formula, space group, functional, result
BaAg2GeTe3S, P1, r²SCAN+rVV10, elastic shear modulus 11.7 GPa; Young's modulus (Y) 31.0 GPa; Poisson ratio (ν) 0.33; crystallographic density Dx 5.85 g cm⁻³; bulk modulus B 28.4 GPa; AU 3.7
Ag2Pd4La3, C2/m, r2SCAN, bulk modulus K 77 GPa